We ran r²SCAN on orthorhombic ScCu2Zn5 [Immm] and found that its bare plasma frequency ωpl is 5.94 eV, its rms Fermi velocity ⟨v_F²⟩^(1/2) is 7.43 ×10⁵ m/s, its ρ0 × λ is 11.2 ×10⁻¹⁶ Ω m², its plasma frequency along the direction where it is lowest is 5.42 eV, its max. plasma freq. is 6.44 eV and its ρλ product along the best axis is 10.2 ×10⁻¹⁶ Ω m².
When tetragonal Pd7SnAs2Te2 [I4/mmm] is calculated with r²SCAN, the volume-normalised absorption cross-section of a small spherical particle in water over 400–700 nm is 18 μm²/μm³ and the volume-normalised absorption cross-section of a small spherical particle in water over 700–1350 nm is 3.3 μm²/μm³.